| Crystal | Space group | System | Method | Result |
|---|---|---|---|---|
| SrGaP (strontium gallium phosphide) | P4/nmm, No. 129 | - | r2SCAN | mean atomic volume 27.2 Å^3/atom |
| Er4Ni15BeIn4 | R3m | no spin | r2SCAN | formation energy per atom -0.40 eV/atom |